Relaxed structures from a DFT study of the reaction NH2* + H2S → SH* + NH3 (surface group's replacement) on amorphous Si2N2O with 1.7 NH2, 3.4 OH and 3.4 NH per nm²

They can include metastable forms, forms that only their symmetry keeps from distorting, and reference structures, such as a clean host or a free molecule. Many lattices were held, and may come from another functional. Learned potentials proposed many of the starting structures, and made any amorphous part.

A slab (26 H, 38 N, 18 O, 1 S and 35 Si atoms), relaxed in r2SCAN+rVV10 with the first 43 atoms held:
118
Lattice="10.922 0 0 0.0679 10.7905 0 0 0 25" pbc="T T F"
H 0.708 9.594 6
H 10.115 7.177 6.79
N 0.896 10.101 6.853
H 7.608 5.787 6.981
H 4.85 7.588 7.139
H 3.106 3.447 7.18
H 0.412 4.178 7.15
H 6.426 8.573 7.28
H 3.903 5.499 7.486
H 7.761 3.693 7.649
O 9.733 1.228 7.785
H 4.053 0.94 7.923
N 7.094 8.241 7.956
Si 10.594 10.637 7.956
N 2.712 3.195 8.079
Si 4.576 6.609 8.206
Si 7.427 6.565 8.23
Si 10.137 7.73 8.165
N 9.49 9.339 8.226
N 7.232 0.273 8.261
Si 1.631 9.395 8.302
H 3.095 9.39 8.338
N 7.762 3.068 8.436
Si 1.142 3.917 8.402
H 6.286 0.528 8.525
Si 8.35 1.5 8.583
N 0.922 7.84 8.628
Si 3.59 1.934 8.909
Si 7.85 9.495 8.861
N 6.018 6.035 9.082
N 8.939 6.819 9.06
N 0.775 10.541 9.269
N 3.588 7.161 9.469
O 0.424 2.97 9.571
N 1.164 5.246 9.554
Si 1.85 6.815 9.665
O 4.874 2.335 9.835
O 2.588 1.441 10.069
Si 8.107 3.356 10.133
N 8.503 1.684 10.304
N 9.365 4.446 10.44
Si 9.002 6.091 10.548
Si 0.161 4.258 10.594
Si 1.459 0.438 10.607
N 7.651 9.662 10.61
Si 6.163 5.466 10.728
N 6.687 3.829 10.954
Si 3.832 7.173 11.186
Si 7.765 0.542 11.259
Si 5.558 2.574 11.295
O 10.338 6.607 11.288
N 2.101 7.253 11.346
O 2.453 10.029 11.261
N 7.523 6.31 11.389
O 4.797 5.891 11.497
N 0.439 1.039 11.888
N 6.267 1.118 11.98
O 4.389 8.369 12.137
Si 1.806 8.779 12.063
N 0.135 9.108 12.072
O 4.58 3.388 12.285
N 0.426 4.018 12.319
Si 7.962 9.208 12.314
N 8.799 10.727 12.535
Si 10.427 7.639 12.55
Si 10.468 10.614 12.682
Si 0.845 2.418 12.869
Si 8.01 6.413 13.028
N 8.827 7.913 12.97
N 2.459 2.235 13.336
Si 5.919 0.169 13.45
N 6.629 9.321 13.401
Si 3.698 3.369 13.62
N 8.988 5.148 13.744
Si 10.751 5.069 13.704
N 0.366 6.737 13.698
N 2.308 8.674 13.712
Si 3.981 8.969 13.654
N 4.309 10.671 13.743
O 3.207 4.805 14.17
O 10.907 2.143 14.26
N 6.879 6.443 14.295
O 10.717 10.469 14.312
Si 3.261 1.127 14.412
O 6.626 0.944 14.727
Si 6.442 8.088 14.69
N 4.426 2.384 14.83
Si 1.376 7.669 14.77
O 6.828 3.682 14.852
N 4.775 8.202 14.946
Si 7.711 5.043 14.964
N 0.604 4.56 15.143
Si 0.35 0.875 15.226
Si 6.047 2.337 15.367
H 4.238 7.467 15.407
N 2.029 0.652 15.502
H 0.321 3.679 15.545
Si 2.224 5.006 15.494
H 10.786 9.094 15.503
N 2.354 6.683 15.781
O 0.501 8.476 15.892
O 7.389 8.444 15.983
H 7.381 9.371 16.241
H 2.294 10.713 16.18
H 9.56 1.01 16.641
N 8.135 5.251 16.607
O 10.522 0.987 16.659
O 2.633 4.115 16.785
H 8.719 6.054 16.814
H 2.179 6.923 16.752
N 6.366 2.245 17.047
H 8.469 4.434 17.105
H 3.509 4.277 17.166
H 6.042 1.42 17.535
H 6.411 5.68 17.518
H 6.124 3.065 17.592
S 5.17 5.834 18.084
H 5.578 5.38 19.277

A slab (26 H, 38 N, 18 O, 1 S and 35 Si atoms), relaxed in r2SCAN+rVV10 with the first 43 atoms held:
118
Lattice="10.922 0 0 0.0679 10.7905 0 0 0 25" pbc="T T F"
H 0.708 9.594 6
H 10.115 7.177 6.79
N 0.896 10.101 6.853
H 7.608 5.787 6.981
H 4.85 7.588 7.139
H 3.106 3.447 7.18
H 0.412 4.178 7.15
H 6.426 8.573 7.28
H 3.903 5.499 7.486
H 7.761 3.693 7.649
O 9.733 1.228 7.785
H 4.053 0.94 7.923
N 7.094 8.241 7.956
Si 10.594 10.637 7.956
N 2.712 3.195 8.079
Si 4.576 6.609 8.206
Si 7.427 6.565 8.23
Si 10.137 7.73 8.165
N 9.49 9.339 8.226
N 7.232 0.273 8.261
Si 1.631 9.395 8.302
H 3.095 9.39 8.338
N 7.762 3.068 8.436
Si 1.142 3.917 8.402
H 6.286 0.528 8.525
Si 8.35 1.5 8.583
N 0.922 7.84 8.628
Si 3.59 1.934 8.909
Si 7.85 9.495 8.861
N 6.018 6.035 9.082
N 8.939 6.819 9.06
N 0.775 10.541 9.269
N 3.588 7.161 9.469
O 0.424 2.97 9.571
N 1.164 5.246 9.554
Si 1.85 6.815 9.665
O 4.874 2.335 9.835
O 2.588 1.441 10.069
Si 8.107 3.356 10.133
N 8.503 1.684 10.304
N 9.365 4.446 10.44
Si 9.002 6.091 10.548
Si 0.161 4.258 10.594
Si 1.46 0.437 10.607
N 7.654 9.661 10.606
Si 6.167 5.47 10.73
N 6.688 3.831 10.953
Si 3.83 7.173 11.189
Si 7.767 0.54 11.258
Si 5.561 2.579 11.291
O 10.342 6.609 11.281
N 2.098 7.251 11.347
O 2.451 10.027 11.262
N 7.528 6.308 11.39
O 4.801 5.897 11.5
N 0.448 1.039 11.897
N 6.264 1.118 11.967
Si 1.8 8.777 12.061
N 0.131 9.107 12.077
O 4.37 8.367 12.154
O 4.585 3.396 12.283
N 0.419 4.014 12.327
Si 7.964 9.197 12.303
Si 10.417 7.636 12.547
N 8.8 10.72 12.535
Si 10.468 10.615 12.685
Si 0.859 2.419 12.871
Si 8.018 6.377 13.041
N 8.821 7.904 12.97
Si 5.912 0.166 13.425
N 2.474 2.244 13.354
N 6.618 9.323 13.371
Si 3.715 3.378 13.625
Si 10.701 5.068 13.699
N 0.354 6.73 13.696
N 2.286 8.685 13.719
Si 3.959 8.979 13.666
N 4.304 10.677 13.742
N 8.953 5.154 13.795
O 3.181 4.808 14.156
O 0.014 2.152 14.276
N 6.842 6.475 14.251
O 10.725 10.484 14.318
Si 3.284 1.141 14.425
O 6.635 0.905 14.704
Si 6.423 8.11 14.65
N 4.47 2.401 14.831
Si 1.349 7.674 14.764
O 7.013 3.582 14.92
N 4.764 8.232 14.964
Si 7.531 5.127 15.136
Si 0.37 0.88 15.239
N 0.558 4.58 15.177
Si 6.101 2.295 15.384
H 0.38 3.616 15.431
H 4.27 7.448 15.391
N 2.05 0.665 15.519
Si 2.212 5.021 15.482
H 10.782 9.13 15.459
N 2.318 6.692 15.776
O 0.435 8.466 15.872
O 7.409 8.455 15.936
H 7.514 9.398 16.108
H 9.834 5.269 16.165
H 2.326 10.747 16.215
N 8.873 5.575 16.416
H 8.876 6.603 16.434
O 10.543 0.989 16.671
H 9.582 1.059 16.655
O 2.658 4.134 16.766
H 2.199 6.938 16.753
H 3.609 4.135 16.943
S 6.01 5.314 16.933
N 6.378 2.075 17.056
H 6.136 6.617 17.233
H 8.615 5.265 17.352
H 5.969 1.26 17.494
H 6.298 2.875 17.671

A slab (26 H, 38 N, 18 O, 1 S and 35 Si atoms), relaxed in r2SCAN+rVV10 with the first 43 atoms held:
118
Lattice="10.922 0 0 0.0679 10.7905 0 0 0 25" pbc="T T F"
H 0.708 9.594 6
H 10.115 7.177 6.79
N 0.896 10.101 6.853
H 7.608 5.787 6.981
H 4.85 7.588 7.139
H 3.106 3.447 7.18
H 0.412 4.178 7.15
H 6.426 8.573 7.28
H 3.903 5.499 7.486
H 7.761 3.693 7.649
O 9.733 1.228 7.785
H 4.053 0.94 7.923
N 7.094 8.241 7.956
Si 10.594 10.637 7.956
N 2.712 3.195 8.079
Si 4.576 6.609 8.206
Si 7.427 6.565 8.23
Si 10.137 7.73 8.165
N 9.49 9.339 8.226
N 7.232 0.273 8.261
Si 1.631 9.395 8.302
H 3.095 9.39 8.338
N 7.762 3.068 8.436
Si 1.142 3.917 8.402
H 6.286 0.528 8.525
Si 8.35 1.5 8.583
N 0.922 7.84 8.628
Si 3.59 1.934 8.909
Si 7.85 9.495 8.861
N 6.018 6.035 9.082
N 8.939 6.819 9.06
N 0.775 10.541 9.269
N 3.588 7.161 9.469
O 0.424 2.97 9.571
N 1.164 5.246 9.554
Si 1.85 6.815 9.665
O 4.874 2.335 9.835
O 2.588 1.441 10.069
Si 8.107 3.356 10.133
N 8.503 1.684 10.304
N 9.365 4.446 10.44
Si 9.002 6.091 10.548
Si 0.161 4.258 10.594
Si 1.461 0.435 10.608
N 7.654 9.661 10.606
Si 6.167 5.471 10.729
N 6.687 3.831 10.951
Si 3.83 7.172 11.19
Si 7.769 0.539 11.257
Si 5.566 2.576 11.288
O 10.342 6.61 11.281
N 2.099 7.251 11.348
O 2.451 10.026 11.268
N 7.526 6.309 11.388
O 4.798 5.892 11.499
N 0.445 1.036 11.897
N 6.265 1.115 11.963
Si 1.801 8.774 12.068
N 0.132 9.106 12.08
O 4.373 8.363 12.16
O 4.594 3.381 12.294
N 0.417 4.012 12.324
Si 7.963 9.198 12.304
Si 10.415 7.636 12.55
N 8.801 10.721 12.535
Si 10.468 10.612 12.686
Si 0.852 2.417 12.869
Si 8.014 6.376 13.041
N 8.819 7.905 12.968
Si 5.911 0.172 13.424
N 2.469 2.238 13.351
N 6.619 9.333 13.375
Si 3.705 3.375 13.619
Si 10.689 5.069 13.691
N 0.353 6.729 13.697
N 2.29 8.676 13.727
Si 3.961 8.978 13.671
N 4.303 10.682 13.743
N 8.947 5.152 13.786
O 3.165 4.804 14.137
O 10.931 2.148 14.274
N 6.844 6.491 14.254
O 10.722 10.48 14.322
Si 3.272 1.136 14.426
O 6.619 0.932 14.699
Si 6.428 8.123 14.658
Si 1.353 7.659 14.773
N 4.438 2.417 14.866
O 6.984 3.612 14.926
N 4.768 8.243 14.974
Si 0.361 0.879 15.24
N 0.541 4.579 15.166
Si 7.519 5.153 15.167
Si 6.09 2.317 15.392
H 0.36 3.617 15.424
H 4.288 7.451 15.403
N 2.042 0.661 15.522
Si 2.203 4.996 15.473
H 10.797 9.127 15.458
N 2.309 6.662 15.784
O 0.445 8.461 15.878
O 7.42 8.48 15.935
H 9.865 5.27 16.135
H 7.526 9.424 16.097
H 2.313 10.722 16.199
N 8.914 5.597 16.4
H 8.94 6.625 16.397
H 3.454 3.534 16.571
O 10.535 0.995 16.672
H 9.574 1.066 16.657
O 2.659 4.064 16.719
H 2.239 6.919 16.763
S 6.064 5.382 16.952
N 6.363 2.109 17.063
H 8.674 5.31 17.348
H 6.369 6.642 17.303
H 5.95 1.312 17.528
H 6.321 2.926 17.66

A slab (26 H, 38 N, 18 O, 1 S and 35 Si atoms), relaxed in r2SCAN+rVV10 with the first 43 atoms held:
118
Lattice="10.922 0 0 0.0679 10.7905 0 0 0 25" pbc="T T F"
H 0.708 9.594 6
H 10.115 7.177 6.79
N 0.896 10.101 6.853
H 7.608 5.787 6.981
H 4.85 7.588 7.139
H 3.106 3.447 7.18
H 0.412 4.178 7.15
H 6.426 8.573 7.28
H 3.903 5.499 7.486
H 7.761 3.693 7.649
O 9.733 1.228 7.785
H 4.053 0.94 7.923
N 7.094 8.241 7.956
Si 10.594 10.637 7.956
N 2.712 3.195 8.079
Si 4.576 6.609 8.206
Si 7.427 6.565 8.23
Si 10.137 7.73 8.165
N 9.49 9.339 8.226
N 7.232 0.273 8.261
Si 1.631 9.395 8.302
H 3.095 9.39 8.338
N 7.762 3.068 8.436
Si 1.142 3.917 8.402
H 6.286 0.528 8.525
Si 8.35 1.5 8.583
N 0.922 7.84 8.628
Si 3.59 1.934 8.909
Si 7.85 9.495 8.861
N 6.018 6.035 9.082
N 8.939 6.819 9.06
N 0.775 10.541 9.269
N 3.588 7.161 9.469
O 0.424 2.97 9.571
N 1.164 5.246 9.554
Si 1.85 6.815 9.665
O 4.874 2.335 9.835
O 2.588 1.441 10.069
Si 8.107 3.356 10.133
N 8.503 1.684 10.304
N 9.365 4.446 10.44
Si 9.002 6.091 10.548
Si 0.161 4.258 10.594
Si 1.457 0.442 10.607
N 7.655 9.655 10.605
Si 6.169 5.467 10.735
N 6.687 3.827 10.951
Si 3.834 7.17 11.181
Si 7.764 0.535 11.252
Si 5.567 2.567 11.289
O 10.342 6.619 11.279
N 2.102 7.257 11.347
O 2.451 10.037 11.27
N 7.529 6.302 11.409
O 4.796 5.887 11.5
N 0.434 1.045 11.886
N 6.258 1.102 11.958
O 4.394 8.372 12.123
Si 1.811 8.782 12.066
N 0.143 9.113 12.111
O 4.591 3.361 12.293
N 0.439 4.027 12.315
Si 7.966 9.199 12.307
N 8.799 10.722 12.527
Si 10.425 7.635 12.553
Si 10.463 10.628 12.685
Si 0.846 2.427 12.858
N 8.829 7.908 12.975
Si 8.016 6.392 13.065
N 2.46 2.217 13.327
Si 5.923 0.171 13.439
N 6.632 9.33 13.386
Si 3.7 3.35 13.614
Si 4.004 8.951 13.649
Si 10.747 5.059 13.715
N 0.372 6.728 13.696
N 2.327 8.668 13.714
N 9 5.138 13.77
N 4.318 10.649 13.785
O 3.218 4.801 14.14
O 10.893 2.19 14.241
N 6.914 6.462 14.349
O 10.692 10.531 14.331
Si 3.249 1.111 14.418
O 6.609 0.977 14.691
O 6.768 3.705 14.729
Si 1.383 7.66 14.743
Si 6.484 8.109 14.697
N 4.384 2.383 14.876
N 4.783 8.115 14.918
H 4.432 7.168 15.021
N 0.641 4.565 15.143
Si 7.737 5.012 15.056
Si 0.325 0.954 15.235
H 10.879 9.257 15.288
Si 6.049 2.378 15.351
N 2.002 0.679 15.514
Si 2.26 4.993 15.483
H 0.238 3.824 15.697
N 2.246 6.659 15.822
O 0.466 8.569 15.777
O 7.364 8.641 15.972
H 7.455 9.601 15.991
H 2.253 10.754 16.209
H 2.994 7.08 16.357
H 3.431 3.433 16.517
O 10.515 1.087 16.672
H 9.598 1.385 16.685
O 2.848 4.172 16.754
N 6.333 2.326 17.014
S 8.289 4.974 17.008
H 10.711 7.673 16.971
H 9.685 6.297 17.342
H 6.775 3.118 17.466
H 5.873 1.695 17.648
N 10.487 6.94 17.692
H 0.404 6.377 17.812
H 10.213 7.363 18.573

A slab (26 H, 38 N, 18 O, 1 S and 35 Si atoms), relaxed in r2SCAN+rVV10 with the first 43 atoms held:
118
Lattice="10.922 0 0 0.0679 10.7905 0 0 0 25" pbc="T T F"
H 0.708 9.594 6
H 10.115 7.177 6.79
N 0.896 10.101 6.853
H 7.609 5.787 6.981
H 4.85 7.588 7.139
H 3.106 3.447 7.18
H 0.412 4.178 7.151
H 6.426 8.573 7.28
H 3.903 5.499 7.486
H 7.761 3.693 7.649
O 9.733 1.228 7.785
H 4.053 0.94 7.923
N 7.094 8.241 7.956
Si 10.594 10.637 7.956
N 2.712 3.195 8.079
Si 4.576 6.609 8.206
Si 7.427 6.565 8.23
Si 10.137 7.73 8.165
N 9.49 9.339 8.226
N 7.232 0.273 8.261
Si 1.631 9.395 8.302
H 3.095 9.39 8.338
N 7.762 3.069 8.437
Si 1.142 3.917 8.402
H 6.286 0.528 8.525
Si 8.35 1.501 8.583
N 0.922 7.84 8.628
Si 3.59 1.934 8.909
Si 7.85 9.495 8.861
N 6.018 6.035 9.082
N 8.939 6.819 9.06
N 0.775 10.541 9.269
N 3.588 7.161 9.469
O 0.424 2.97 9.571
N 1.164 5.246 9.554
Si 1.85 6.815 9.665
O 4.874 2.335 9.835
O 2.588 1.441 10.069
Si 8.107 3.356 10.133
N 8.503 1.684 10.305
N 9.365 4.446 10.44
Si 9.002 6.091 10.548
Si 0.161 4.258 10.594
Si 1.457 0.44 10.607
N 7.653 9.657 10.616
Si 6.161 5.465 10.727
N 6.687 3.827 10.954
Si 3.834 7.178 11.189
Si 7.765 0.536 11.255
Si 5.569 2.563 11.29
O 10.335 6.607 11.293
N 2.103 7.256 11.348
O 2.449 10.035 11.271
N 7.521 6.311 11.381
O 4.794 5.89 11.497
N 0.431 1.042 11.884
N 6.265 1.105 11.966
O 4.392 8.377 12.142
Si 1.801 8.78 12.066
N 0.13 9.108 12.071
O 4.601 3.361 12.302
N 0.419 4.019 12.322
Si 7.954 9.215 12.334
N 8.797 10.732 12.539
Si 10.416 7.643 12.553
Si 10.465 10.615 12.678
Si 0.832 2.417 12.867
Si 7.989 6.413 13.023
N 8.818 7.913 12.976
N 2.45 2.232 13.331
N 6.636 9.344 13.443
Si 5.924 0.192 13.463
Si 3.68 3.375 13.602
Si 10.738 5.076 13.701
N 8.977 5.155 13.746
N 0.36 6.743 13.702
N 2.305 8.682 13.716
Si 3.981 8.986 13.659
N 4.309 10.694 13.76
O 3.167 4.826 14.09
O 10.9 2.149 14.263
N 6.847 6.447 14.267
O 10.732 10.469 14.304
Si 3.244 1.136 14.424
O 6.599 1.048 14.69
Si 6.433 8.089 14.717
Si 1.371 7.677 14.773
N 4.36 2.437 14.896
O 6.74 3.78 14.95
Si 7.721 5.08 14.989
N 4.762 8.22 14.954
Si 0.33 0.879 15.232
N 0.592 4.574 15.154
Si 6.014 2.388 15.412
Si 2.232 5.015 15.446
H 4.223 7.476 15.397
N 2.014 0.683 15.525
H 0.333 3.668 15.515
H 10.796 9.111 15.51
N 2.345 6.677 15.781
O 0.496 8.477 15.897
O 7.283 8.43 16.074
H 2.283 10.766 16.224
H 7.9 7.732 16.34
H 3.351 3.372 16.392
N 8.394 5.398 16.515
H 9.404 5.4 16.586
H 9.542 0.915 16.662
O 10.504 0.968 16.661
O 2.824 4.14 16.689
H 2.189 6.914 16.756
N 6.311 2.219 17.073
H 7.95 5.067 17.36
H 5.658 6.714 17.421
H 6.133 1.341 17.536
H 4.351 5.25 17.6
H 6.172 3.004 17.695
S 5.375 5.755 18.319

A slab (26 H, 38 N, 18 O, 1 S and 35 Si atoms), relaxed in r2SCAN+rVV10 with the first 43 atoms held:
118
Lattice="10.922 0 0 0.0679 10.7905 0 0 0 25" pbc="T T F"
H 0.708 9.594 6
H 10.115 7.177 6.79
N 0.896 10.101 6.853
H 7.609 5.787 6.981
H 4.85 7.588 7.139
H 3.106 3.447 7.18
H 0.412 4.178 7.151
H 6.426 8.573 7.28
H 3.903 5.499 7.486
H 7.761 3.693 7.649
O 9.733 1.228 7.785
H 4.053 0.94 7.923
N 7.094 8.241 7.956
Si 10.594 10.637 7.956
N 2.712 3.195 8.079
Si 4.576 6.609 8.206
Si 7.427 6.565 8.23
Si 10.137 7.73 8.165
N 9.49 9.339 8.226
N 7.232 0.273 8.261
Si 1.631 9.395 8.302
H 3.095 9.39 8.338
N 7.762 3.069 8.437
Si 1.142 3.917 8.402
H 6.286 0.528 8.525
Si 8.35 1.501 8.583
N 0.922 7.84 8.628
Si 3.59 1.934 8.909
Si 7.85 9.495 8.861
N 6.018 6.035 9.082
N 8.939 6.819 9.06
N 0.775 10.541 9.269
N 3.588 7.161 9.469
O 0.424 2.97 9.571
N 1.164 5.246 9.554
Si 1.85 6.815 9.665
O 4.874 2.335 9.835
O 2.588 1.441 10.069
Si 8.107 3.356 10.133
N 8.503 1.684 10.305
N 9.365 4.446 10.44
Si 9.002 6.091 10.548
Si 0.161 4.258 10.594
Si 1.458 0.44 10.607
N 7.652 9.658 10.613
Si 6.163 5.466 10.73
N 6.687 3.828 10.955
Si 3.834 7.176 11.188
Si 7.766 0.537 11.255
Si 5.569 2.563 11.289
O 10.34 6.604 11.287
N 2.103 7.256 11.347
O 2.454 10.036 11.269
N 7.522 6.311 11.392
O 4.796 5.889 11.5
N 0.431 1.04 11.881
N 6.265 1.106 11.967
O 4.39 8.375 12.142
Si 1.807 8.782 12.065
N 0.136 9.107 12.061
O 4.597 3.357 12.299
N 0.42 4.016 12.32
Si 7.961 9.215 12.325
Si 10.427 7.641 12.545
N 8.8 10.733 12.534
Si 10.467 10.611 12.673
Si 0.829 2.413 12.867
Si 8.004 6.425 13.033
N 8.83 7.92 12.967
N 2.447 2.222 13.327
N 6.641 9.343 13.429
Si 5.923 0.186 13.458
Si 3.675 3.366 13.597
Si 10.742 5.071 13.701
N 8.981 5.152 13.739
N 0.362 6.74 13.698
N 2.305 8.681 13.718
Si 3.982 8.974 13.663
N 4.31 10.683 13.761
O 3.173 4.819 14.088
O 10.898 2.14 14.263
N 6.893 6.471 14.314
O 10.73 10.457 14.298
Si 3.24 1.124 14.419
O 6.602 1.03 14.694
Si 6.447 8.121 14.718
Si 1.371 7.671 14.774
N 4.355 2.424 14.89
O 6.724 3.756 14.855
N 4.772 8.199 14.946
Si 7.71 5.046 14.965
N 0.603 4.565 15.143
Si 0.328 0.865 15.227
Si 6.009 2.382 15.383
Si 2.238 5.011 15.444
H 4.249 7.448 15.395
N 2.012 0.674 15.523
H 0.324 3.678 15.534
H 10.767 9.076 15.525
N 2.351 6.673 15.772
O 0.495 8.466 15.903
O 7.354 8.619 15.989
H 2.28 10.751 16.217
H 3.33 3.356 16.4
H 9.537 0.833 16.642
N 8.24 5.155 16.579
O 10.494 0.947 16.654
O 2.829 4.141 16.69
H 7.425 7.998 16.721
H 9.102 5.656 16.759
H 2.234 6.919 16.75
N 6.335 2.268 17.05
H 8.205 4.305 17.129
H 6.239 1.364 17.493
H 4.433 5.205 17.615
H 6.353 5.665 17.618
H 6.024 3 17.679
S 5.315 5.748 18.478

A slab (26 H, 38 N, 18 O, 1 S and 35 Si atoms), relaxed in r2SCAN+rVV10 with the first 43 atoms held:
118
Lattice="10.922 0 0 0.0679 10.7905 0 0 0 25" pbc="T T F"
H 0.708 9.594 6
H 10.115 7.177 6.79
N 0.896 10.101 6.853
H 7.609 5.787 6.981
H 4.85 7.588 7.139
H 3.106 3.447 7.18
H 0.412 4.178 7.151
H 6.426 8.573 7.28
H 3.903 5.499 7.486
H 7.761 3.693 7.649
O 9.733 1.228 7.785
H 4.053 0.94 7.923
N 7.094 8.241 7.956
Si 10.594 10.637 7.956
N 2.712 3.195 8.079
Si 4.576 6.609 8.206
Si 7.427 6.565 8.23
Si 10.137 7.73 8.165
N 9.49 9.339 8.226
N 7.232 0.273 8.261
Si 1.631 9.395 8.302
H 3.095 9.39 8.338
N 7.762 3.069 8.437
Si 1.142 3.917 8.402
H 6.286 0.528 8.525
Si 8.35 1.501 8.583
N 0.922 7.84 8.628
Si 3.59 1.934 8.909
Si 7.85 9.495 8.861
N 6.018 6.035 9.082
N 8.939 6.819 9.06
N 0.775 10.541 9.269
N 3.588 7.161 9.469
O 0.424 2.97 9.571
N 1.164 5.246 9.554
Si 1.85 6.815 9.665
O 4.874 2.335 9.835
O 2.588 1.441 10.069
Si 8.107 3.356 10.133
N 8.503 1.684 10.305
N 9.365 4.446 10.44
Si 9.002 6.091 10.548
Si 0.161 4.258 10.594
Si 1.458 0.44 10.607
N 7.653 9.657 10.614
Si 6.161 5.465 10.728
N 6.687 3.827 10.955
Si 3.834 7.176 11.189
Si 7.765 0.536 11.254
Si 5.568 2.563 11.29
O 10.338 6.606 11.288
N 2.103 7.256 11.348
O 2.453 10.035 11.27
N 7.521 6.31 11.385
O 4.795 5.888 11.498
N 0.432 1.041 11.884
N 6.265 1.104 11.964
O 4.391 8.372 12.145
Si 1.806 8.781 12.066
N 0.135 9.108 12.067
O 4.601 3.359 12.304
N 0.421 4.017 12.322
Si 7.956 9.215 12.33
Si 10.422 7.642 12.546
N 8.799 10.732 12.536
Si 10.465 10.613 12.675
Si 0.834 2.415 12.867
Si 7.996 6.419 13.026
N 8.824 7.916 12.97
N 2.451 2.229 13.331
N 6.636 9.34 13.434
Si 5.924 0.186 13.457
Si 3.68 3.372 13.605
Si 10.742 5.074 13.701
N 8.98 5.155 13.743
N 0.36 6.742 13.697
N 2.306 8.682 13.718
Si 3.983 8.978 13.664
N 4.309 10.688 13.757
O 3.171 4.82 14.101
O 10.904 2.146 14.265
N 6.868 6.454 14.286
O 10.728 10.466 14.302
Si 3.245 1.13 14.421
O 6.605 1.035 14.687
Si 6.444 8.1 14.722
Si 1.368 7.674 14.771
N 4.361 2.429 14.895
O 6.737 3.762 14.913
Si 7.715 5.061 14.976
N 4.773 8.219 14.957
Si 0.332 0.872 15.229
N 0.594 4.574 15.152
Si 6.014 2.376 15.398
H 4.257 7.478 15.428
N 2.015 0.674 15.522
H 0.332 3.669 15.516
Si 2.235 5.013 15.457
H 10.786 9.105 15.5
N 2.339 6.677 15.776
O 0.488 8.476 15.893
O 7.342 8.503 16.031
H 2.281 10.739 16.204
H 3.348 3.379 16.418
H 7.822 7.762 16.421
N 8.334 5.289 16.547
H 9.541 0.864 16.643
H 9.327 5.483 16.607
O 10.5 0.957 16.657
O 2.805 4.137 16.705
H 2.219 6.927 16.752
N 6.321 2.211 17.063
H 8.06 4.635 17.268
H 6.201 1.301 17.485
H 6.025 2.948 17.69
S 5.298 5.642 17.787
H 4.259 5.499 18.62
H 6.052 6.282 18.693

A slab (26 H, 38 N, 18 O, 1 S and 35 Si atoms), relaxed in r2SCAN+rVV10 with the first 43 atoms held:
118
Lattice="10.922 0 0 0.0679 10.7905 0 0 0 25" pbc="T T F"
H 0.708 9.594 6
H 10.115 7.177 6.79
N 0.896 10.101 6.853
H 7.608 5.787 6.981
H 4.85 7.588 7.139
H 3.106 3.447 7.18
H 0.412 4.178 7.15
H 6.426 8.573 7.28
H 3.903 5.499 7.486
H 7.761 3.693 7.649
O 9.733 1.228 7.785
H 4.053 0.94 7.923
N 7.094 8.241 7.956
Si 10.594 10.637 7.956
N 2.712 3.195 8.079
Si 4.576 6.609 8.206
Si 7.427 6.565 8.23
Si 10.137 7.73 8.165
N 9.49 9.339 8.226
N 7.232 0.273 8.261
Si 1.631 9.395 8.302
H 3.095 9.39 8.338
N 7.762 3.068 8.436
Si 1.142 3.917 8.402
H 6.286 0.528 8.525
Si 8.35 1.5 8.583
N 0.922 7.84 8.628
Si 3.59 1.934 8.909
Si 7.85 9.495 8.861
N 6.018 6.035 9.082
N 8.939 6.819 9.06
N 0.775 10.541 9.269
N 3.588 7.161 9.469
O 0.424 2.97 9.571
N 1.164 5.246 9.554
Si 1.85 6.815 9.665
O 4.874 2.335 9.835
O 2.588 1.441 10.069
Si 8.107 3.356 10.133
N 8.503 1.684 10.304
N 9.365 4.446 10.44
Si 9.002 6.091 10.548
Si 0.161 4.258 10.594
Si 1.456 0.442 10.607
N 7.653 9.658 10.616
Si 6.161 5.466 10.728
N 6.687 3.828 10.955
Si 3.833 7.18 11.188
Si 7.765 0.538 11.257
Si 5.566 2.565 11.291
O 10.336 6.607 11.291
N 2.102 7.258 11.347
O 2.448 10.036 11.268
N 7.522 6.31 11.385
O 4.797 5.895 11.5
N 0.429 1.043 11.881
N 6.265 1.108 11.971
O 4.39 8.382 12.137
Si 1.799 8.783 12.063
N 0.128 9.109 12.066
O 4.596 3.364 12.298
N 0.422 4.02 12.321
Si 7.958 9.216 12.332
N 8.797 10.734 12.54
Si 10.421 7.642 12.551
Si 10.465 10.616 12.677
Si 0.831 2.416 12.867
Si 8 6.414 13.024
N 8.822 7.915 12.976
N 2.448 2.227 13.327
N 6.639 9.343 13.441
Si 5.923 0.191 13.466
Si 3.674 3.374 13.599
Si 10.75 5.074 13.705
N 0.364 6.743 13.699
N 2.299 8.688 13.714
Si 3.974 8.987 13.653
N 8.984 5.155 13.75
N 4.308 10.691 13.762
O 3.171 4.823 14.096
O 10.895 2.15 14.261
N 6.866 6.448 14.278
O 10.734 10.471 14.303
Si 3.242 1.134 14.428
O 6.601 1.038 14.7
Si 6.429 8.086 14.702
Si 1.37 7.678 14.775
N 4.36 2.433 14.884
O 6.749 3.763 14.947
N 4.76 8.203 14.934
Si 7.722 5.065 14.983
Si 0.329 0.882 15.232
N 0.606 4.576 15.154
Si 6.002 2.38 15.408
H 4.223 7.46 15.381
N 2.01 0.696 15.53
H 0.338 3.681 15.535
Si 2.248 5.018 15.463
H 10.793 9.114 15.497
N 2.352 6.685 15.773
O 0.481 8.472 15.892
O 7.275 8.472 16.06
H 2.232 0.033 16.267
H 3.345 3.381 16.434
H 7.751 7.725 16.45
H 9.532 0.899 16.647
N 8.323 5.335 16.554
H 9.306 5.57 16.625
O 10.493 0.969 16.658
O 2.827 4.157 16.711
H 2.262 6.945 16.75
N 6.271 2.218 17.084
H 8.067 4.694 17.292
H 5.75 9.303 17.327
H 5.96 1.338 17.482
H 5.97 2.975 17.684
S 4.557 9.79 17.722
H 4.986 10.123 18.949
